We ran DFT (r2SCAN) on an O atom (neighbours Zn at 1.87 Å (which has 4 O), In at 2.03 Å (4 O), In at 2.09 Å (4 O); 2.02 Å from the defect) at an O vacancy holding one H (charge 0; as H on metal; the missing O was bonded to 3 In and 1 Zn; nearest metals In at 1.8 Å, Zn at 2.2 Å, In at 2.5 Å, In at 2.7 Å and In at 2.8 Å) in a-InGaZnO$_4$ (low density, 5.53 g/cc) (remark: not checked against measurements; a learned potential made the glass; it may ionize in a larger cell; this form is never the stable one in HSE06) and found that its oxygen-17 isotropic hyperfine coupling (HFC) is -33.1 MHz, its smallest-magnitude principal value of the ¹⁷O hyperfine tensor is -22.7 MHz, its intermediate-magnitude principal value of the ¹⁷O hyperfine tensor is -23.0 MHz and its ¹⁷O HFC tensor principal value of greatest magnitude is -53.4 MHz.